First-principles data

We ran r²SCAN on cubic perovskite SrCrO3 and found that its net magnetic moment μ is 0.00 μB/atom. We ran r²SCAN+U on LiMn4O8 (Cm, monoclinic) and found that its formation enthalpy is -1.93 eV/atom. When Cd2(SeO3)(SeO4) (Cm, monoclinic) is calculated with r²SCANh, the calculated direct gap Eg^dir is 3.78 eV, the calculated Eg^SOC is 3.42 eV, the ρ is 4.73 g/cm³ and the energy above the convex hull of competing phases is 65 meV per atom. We ran r²SCAN0 on BeF2 (P21/c, monoclinic) and found that its net magnetic moment μ is 0.00 μB/atom. We ran G0W0 with spin-orbit coupling on KSbTeSe (P21/m) and found that its calculated E_gap is 0.58 eV. When the (114) surface of Sc4As3 (I4/mmm) is calculated with r²SCAN+rVV10, the surface energy per unit area is 1.19 J m-2. We ran r²SCAN on the (311) surface of IrCuZn3 (Cmmm) and found that its workfunction is 4.62 eV. We ran r²SCAN+rVV10 on C19N (010) (P-1, triclinic) and found that its workfunction is 5.75 eV.